Calculated properties

With r²SCAN+rVV10, we obtain for the reaction O-H* + SiH3Cl → O-SiH3* + HCl (first ligand exchange) on α-cristobalite SiO2(101) surface with 4.9 single silanol groups/nm² (simulation box cross-sectional area: 1.63 nm2) a calculated gap of the thin slab with its surface states (before the step) of 6.71 eV, a calculated gap of the thin slab with its surface states (at the transition state) of 5.56 eV and a calculated gap of the thin slab with its surface states (after the step, with any gaseous product gone) of 6.48 eV.